DFT results

The recoil ejection of HfCl from the surface of monoclinic HfO2(-111) after chlorination, with terminal and bridging Cl densities of 2.3 and 6.9 per nm² (HfCl (bridging ligands included) given a 15.58 eV kick normal to and out of the surface, 6 Hf-O, 1 Hf-Cl and 1 Cl-Hf bonds to the surface, Hf lying 2.88 Å below the top atom, 1.31 nm² lateral cell, 0 K, one MD run, desorbing fragment = kicked atoms with retained ligands, minus any that broke loose) was studied in r2SCAN molecular dynamics (remark: may be off, as the trajectory didn't conserve energy well), where its normal kinetic energy of the departing fragment at 137.69 fs equals 3.01 eV, its normal kinetic energy of the departing fragment at 167.68 fs equals 2.44 eV, its normal kinetic energy of the departing fragment at 203.68 fs equals 2.52 eV, its normal kinetic energy of the departing fragment at 236.68 fs equals 2.41 eV, its normal kinetic energy of the departing fragment at 272.68 fs equals 2.10 eV and its normal kinetic energy of the departing fragment at 308.68 fs equals 2.12 eV.